Task: estimate the r²SCAN+U result for CoFe₃In₃HfO₁₂ in No. 186.
Answer: mean atomic volume 11.8 Å3/atom